Calculated properties

amorphous HfO₂ with 6.7×10¹⁴ OH/cm², CF3COOH adsorbed, supercell area of 1.19 nm²
functional: r²SCAN+rVV10
remark: one patch of a glass that a learned potential made
minimum interatomic distance between O of the adsorbed molecule and Hf of the substrate surface: 2.60 angstrom
minimum interatomic distance between H of the adsorbed molecule and O of the substrate surface: 1.41 angstrom
largest relative O–H bond length change (elongation) in the adsorbed molecule: 11 %
net Bader charge of the adsorbed molecule: -0.10 e